Computed values

- gas-phase dissociative ionization e⁻ + Ru(MeCp)(NH2) → Ru(MeCp) + NH2⁺ + 2 e⁻: B2GP-PLYP-D3(BJ)//ωB97X-D3(BJ) (remark: not checked against measurements) thermochemical reaction threshold ΔE(0 K) 15.15 eV
- gas-phase electron-impact dissociative ionization ZrHCl3 + e⁻ → Cl⁺ + ZrHCl2 + 2e⁻: PBE0-D3(BJ)//ωB97X-D3(BJ) (remark: not checked against measurements) thermochemical reaction threshold ΔE(0 K) 18.03 eV
- reaction SiH2(NiPr2)(g) + e⁻ → SiH(NiPr2)(g) + H⁻(g): PBE0-D3(BJ)//ωB97X-D3(BJ) (remark: not checked against measurements) thermochemical reaction threshold ΔE(0 K) 1.62 eV
- the gas-phase dissociative electron attachment e⁻ + C2F5Br → CF3CFBr⁻ + F, parent molecule: bromopentafluoroethane: PBE0-D3(BJ)//ωB97X-D3(BJ) (remark: not checked against measurements) thermochemical reaction threshold ΔE(0 K) 2.80 eV
- gas-phase dissociative electron attachment e⁻ + SiH(NHMe) → SiH⁻ + NHMe: ωB97M-V//ωB97X-D3(BJ) (remark: not checked against measurements) thermochemical reaction threshold ΔE(0 K) 3.23 eV
- gas-phase electron-impact dissociative ionization FeOCl + e⁻ → Cl⁺ + FeO + 2e⁻: ωB97M-V//ωB97X-D3(BJ) (remark: not checked against measurements; a ground state's spin is unsure) thermochemical reaction threshold ΔE(0 K) 16.94 eV
- MoFCl⁺ formation from gas-phase MoF2Cl (e⁻ + MoF2Cl → MoFCl⁺ + F + 2e⁻): r²SCAN-D4//ωB97X-D3(BJ) (remark: not checked against measurements) thermochemical reaction threshold ΔE(0 K) 14.03 eV
- gas-phase electron-impact dissociative ionization e + CoCl2(C2H4) → CoCl2⁺ + C2H4 + 2e: PBE0-D3(BJ)//ωB97X-D3(BJ) (remark: not checked against measurements) thermochemical reaction threshold ΔE(0 K) 10.99 eV
- gas-phase dissociative electron attachment e⁻ + SnH3(iPr) → SnH3⁻ + iPr: CCSD(T)//ωB97X-D3(BJ) (remark: not checked against measurements) thermochemical reaction threshold ΔE(0 K) 0.75 eV
- gas-phase dissociative electron attachment e⁻ + W(OMe)3 → W(OMe)2⁻ + OCH3: ωB97M-V//ωB97X-D3(BJ) (remark: not checked against measurements) thermochemical reaction threshold ΔE(0 K) 3.49 eV
- CrOCl(NH2)⁻ formation by electron attachment to gas-phase CrO2Cl(NH2) with loss of a neutral oxygen atom: B2GP-PLYP-D3(BJ)//ωB97X-D3(BJ) (remark: not checked against measurements; the double hybrid and the other functionals disagree) thermochemical reaction threshold ΔE(0 K) 4.32 eV
- formation of the IrO2(OH)⁺/OH⁻ ion pair in electron collisions with free IrO2(OH)2 molecules: ωB97M-V//ωB97X-D3(BJ) (remark: not checked against measurements) thermochemical reaction threshold ΔE(0 K) 10.25 eV
- gas-phase dissociative ionization e⁻ + TiCp(OH) → TiCp + OH⁺ + 2 e⁻: B2GP-PLYP-D3(BJ)//ωB97X-D3(BJ) (remark: not checked against measurements; a ground state's spin is unsure) thermochemical reaction threshold ΔE(0 K) 18.46 eV
- the gas-phase dissociative ionization e⁻ + FeI(CO)3 → FeI(CO)2 + CO⁺ + 2 e⁻: r²SCAN-D4//ωB97X-D3(BJ) (remark: not checked against measurements; a ground state's spin is unsure) thermochemical reaction threshold ΔE(0 K) 15.27 eV
- ion-pair process e⁻ + W(CO)(N2) → [W(N2)]⁻ + [CO]⁺ + e⁻ (gas phase): ωB97M-V//ωB97X-D3(BJ) (remark: not checked against measurements; a ground state's spin is unsure; spin-contaminated) thermochemical reaction threshold ΔE(0 K) 14.39 eV
- gas-phase dissociative electron attachment e⁻ + ZrCl3(NEt2) → ZrCl2(NEt2) + Cl⁻: ωB97M-V//ωB97X-D3(BJ) (remark: not checked against measurements) thermochemical reaction threshold ΔE(0 K) 1.44 eV
- gas-phase electron-impact dissociative ionization e + MoF4(NH2) → MoF4⁺ + NH2 + 2e: PBE0-D3(BJ)//ωB97X-D3(BJ) (remark: not checked against measurements) thermochemical reaction threshold ΔE(0 K) 12.42 eV
- gas-phase dissociative electron attachment e⁻ + GaH2(OMe) → GaH2⁻ + OCH3: ωB97M-V//ωB97X-D3(BJ) (remark: not checked against measurements) thermochemical reaction threshold ΔE(0 K) 2.76 eV
- gas-phase dissociative electron attachment e⁻ + HfCp2(OMe)2 → HfCp(OMe)2⁻ + Cp: r²SCAN-D4//ωB97X-D3(BJ) (remark: not checked against measurements) thermochemical reaction threshold ΔE(0 K) 3.46 eV
- gas-phase dissociative ionization e⁻ + AlHEt → AlH⁺ + C2H5 + 2 e⁻: PBE0-D3(BJ)//ωB97X-D3(BJ) (remark: not checked against measurements) thermochemical reaction threshold ΔE(0 K) 9.93 eV
- the gas-phase dissociative ionization e⁻ + GaMe2(CH2Ph) → GaMe2⁺ + CH2Ph + 2 e⁻: r²SCAN-D4//ωB97X-D3(BJ) (remark: not checked against measurements) thermochemical reaction threshold ΔE(0 K) 8.49 eV
- the gas-phase ion-pair formation e⁻ + SiFClI2 → SiFI2⁺ + Cl⁻ + e⁻: ωB97M-V//ωB97X-D3(BJ) (remark: not checked against measurements) thermochemical reaction threshold ΔE(0 K) 8.53 eV
- gas-phase ion-pair formation e⁻ + BF3(SMe2) → BF2(SMe2)⁺ + F⁻ + e⁻: r²SCAN-D4//ωB97X-D3(BJ) (remark: not checked against measurements) thermochemical reaction threshold ΔE(0 K) 9.11 eV
- gas-phase electron-impact dissociative ionization AsI + e⁻ → I⁺ + As + 2e⁻: ωB97M-V//ωB97X-D3(BJ) (remark: not checked against measurements) thermochemical reaction threshold ΔE(0 K) 12.32 eV